{"compound": "Al4InSb5", "space_group": "No. 8", "system": "neutral Al vacancy (site 1 of 4), 30-atom cell", "method": "PBE+D3(BJ)", "remark": "doubtful", "net spin moment of the cell [μB]": 1}
{"compound": "GeSiO4", "space_group": "C2221", "system": "Bi substituting for Ge, 1 in 4", "method": "r2SCAN meta-GGA", "net spin moment of the cell [μB]": 1, "largest spin moment on one atom [μB]": 0.260}
{"compound": "Li3SbTe4", "space_group": "No. 215", "system": "neutral Te-on-Sb antisite, 32-atom cell", "method": "DFT (PBE)", "net spin moment of the cell [μB]": 0.996, "largest spin moment on one atom [μB]": 0.109}
{"compound": "GaInSSe", "space_group": "No. 156", "system": "neutral In vacancy (next to 1 Ga and 3 S), 32-atom cell", "method": "rev-vdW-DF2", "remark": "doubtful", "net spin moment of the cell [μB]": 0.223, "largest spin moment on one atom [μB]": 0.047}
{"compound": "Al2O3", "space_group": "No. 148", "system": "neutral Al vacancy (site 2 of 3), 40-atom cell", "method": "DFT-LDA", "net spin moment of the cell [μB]": 3, "largest spin moment on one atom [μB]": 0.256}
{"compound": "rutile GeO2", "space_group": "No. 136", "system": "neutral Ge vacancy, 24-atom cell", "method": "DFT (PBEsol)", "remark": "doubtful: the moment doesn't fit the electron count, so bands are partly filled on this k-mesh", "net spin moment of the cell [μB]": 3.667, "largest spin moment on one atom [μB]": 0.501}
{"compound": "AlN4Sc3", "space_group": "No. 166", "system": "neutral Sc vacancy (site 1 of 2), 32-atom cell", "method": "DFT (PBEsol)", "remark": "doubtful: the moment doesn't fit the electron count, so bands are partly filled on this k-mesh", "net spin moment of the cell [μB]": 0.502, "largest spin moment on one atom [μB]": 0.057}
{"compound": "CdZnS2", "space_group": "P3m1", "system": "Au substituting for Cd (site 1 of 2), 25% Au", "method": "PBEsol+D3(BJ)", "remark": "doubtful", "net spin moment of the cell [μB]": 0.073, "largest spin moment on one atom [μB]": 0.023}
{"compound": "SiGe", "space_group": "P-3m1", "system": "As substituting for Ge (next to 4 Si), 1 in 16", "method": "DFT (PBEsol)", "remark": "doubtful", "net spin moment of the cell [μB]": 0.248, "largest spin moment on one atom [μB]": 0.007}
{"compound": "MoO12W3", "space_group": "No. 75", "system": "neutral interstitial H atom, 32-atom cell", "method": "DFT (PBEsol)", "net spin moment of the cell [μB]": 0.999, "largest spin moment on one atom [μB]": 0.351}
{"compound": "Ge3N8Si3", "space_group": "No. 5", "system": "neutral Ge vacancy (site 2 of 2), 28-atom cell", "method": "PBE+D3", "net spin moment of the cell [μB]": 4, "largest spin moment on one atom [μB]": 0.589}
{"compound": "BrINi", "space_group": "No. 160", "system": "neutral I-on-Br antisite, 24-atom cell", "method": "rev-vdW-DF2", "remark": "doubtful", "net spin moment of the cell [μB]": 0.001}
{"compound": "Cs3O8ScV2", "space_group": "No. 164", "system": "neutral Cs vacancy (12-fold site), 28-atom cell", "method": "vdW-DF-cx", "net spin moment of the cell [μB]": 0.999, "largest spin moment on one atom [μB]": 0.098}
{"compound": "GeN8Si5", "space_group": "No. 6", "system": "neutral N vacancy (site 4 of 8), 28-atom cell", "method": "DFT (PBEsol)", "remark": "doubtful", "net spin moment of the cell [μB]": 0.458, "largest spin moment on one atom [μB]": 0.031}
{"compound": "beta-Si3N4", "space_group": "P63/m", "system": "Al substituting for Si, 1 in 12", "method": "DFT (PBE)", "remark": "doubtful", "net spin moment of the cell [μB]": 0.373, "largest spin moment on one atom [μB]": 0.187}
{"compound": "CdZnIn4O8", "space_group": "F-43m", "system": "N substituting for O (next to 1 Cd and 3 In), 12.5% N", "method": "DFT-LDA", "net spin moment of the cell [μB]": 1, "largest spin moment on one atom [μB]": 0.515}
{"compound": "K4P2Zn", "space_group": "No. 166", "system": "neutral K vacancy (10-fold site), 28-atom cell", "method": "DFT (PBE)", "net spin moment of the cell [μB]": 1, "largest spin moment on one atom [μB]": 0.048}
{"compound": "B1 PbS", "system": "In incorporated on the Pb sublattice, 12.5% In", "method": "DFT-LDA", "remark": "doubtful", "net spin moment of the cell [μB]": 0.445, "largest spin moment on one atom [μB]": 0.115}
{"compound": "Zr4S2Se3Te3", "space_group": "P3m1", "system": "I substituting for Te (site 3 of 3), 1 in 9", "method": "r2SCAN meta-GGA", "net spin moment of the cell [μB]": 0.915, "largest spin moment on one atom [μB]": 0.131}
{"compound": "MnWO4", "space_group": "P2/c", "system": "Nb substituting for W, 1 in 4", "method": "DFT (PBEsol)", "net spin moment of the cell [μB]": 19, "largest spin moment on one atom [μB]": 4.155}
{"compound": "Mg3O4Zn", "space_group": "No. 12", "system": "neutral Zn vacancy, 32-atom cell", "method": "DFT (PBEsol)", "net spin moment of the cell [μB]": 1.925, "largest spin moment on one atom [μB]": 0.136}
{"compound": "O6Pb2TiZr", "space_group": "No. 6", "system": "P incorporated on the O sublattice (next to 1 Zr), 1 in 18", "method": "r2SCAN meta-GGA", "net spin moment of the cell [μB]": 1, "largest spin moment on one atom [μB]": 0.306}
{"compound": "MnS", "space_group": "No. 166", "system": "neutral interstitial H atom, 28-atom cell", "method": "TPSS", "net spin moment of the cell [μB]": 1, "largest spin moment on one atom [μB]": 4.148}
{"compound": "As2Ga3P", "space_group": "No. 156", "system": "neutral As vacancy (site 2 of 2), under +0.5% of biaxial strain in the (0001) plane ({111} on the underlying cubic axes), 24-atom cell", "method": "DFT (PBE)", "remark": "doubtful", "net spin moment of the cell [μB]": 0.333, "largest spin moment on one atom [μB]": 0.039}
{"compound": "O5Pb2SnZn", "space_group": "No. 156", "system": "N incorporated on the O sublattice (site 2 of 5), 1 in 20", "method": "DFT-LDA", "remark": "doubtful: the moment doesn't fit the electron count, so bands are partly filled on this k-mesh", "net spin moment of the cell [μB]": 0.556, "largest spin moment on one atom [μB]": 0.086}
{"compound": "Hf3O8Zr", "space_group": "No. 25", "system": "Ta incorporated on the Hf sublattice (site 2 of 2), 1 in 6", "method": "DFT (PBE)", "net spin moment of the cell [μB]": 0.983, "largest spin moment on one atom [μB]": 0.660}
{"compound": "AuCs6CuO2", "space_group": "No. 187", "system": "neutral O vacancy, 30-atom cell", "method": "WC", "net spin moment of the cell [μB]": 0.020, "largest spin moment on one atom [μB]": 0.001}
{"compound": "Ga4InSb5", "space_group": "No. 8", "system": "neutral interstitial H atom, 30-atom cell", "method": "r2SCAN meta-GGA", "remark": "doubtful", "net spin moment of the cell [μB]": 0.500, "largest spin moment on one atom [μB]": 0.091}
{"compound": "CdK2Se4Si", "space_group": "No. 82", "system": "Li incorporated on the Cd sublattice, 1 in 4", "method": "RPBE", "net spin moment of the cell [μB]": 0.952, "largest spin moment on one atom [μB]": 0.069}
{"compound": "Mo2NbO10V", "space_group": "No. 99", "system": "neutral O vacancy (next to 1 V), 28-atom cell", "method": "MS2", "net spin moment of the cell [μB]": 2.402, "largest spin moment on one atom [μB]": 1.702}
{"compound": "CsH2NaO2", "space_group": "No. 6", "system": "neutral Na vacancy, 48-atom cell", "method": "DFT (PBE)", "net spin moment of the cell [μB]": 1, "largest spin moment on one atom [μB]": 0.085}
{"compound": "Cs3La3Si2I4", "space_group": "Cc", "system": "Hf substituting for La (site 1 of 3), 1 in 6", "method": "DFT (PBEsol)", "net spin moment of the cell [μB]": 1, "largest spin moment on one atom [μB]": 0.172}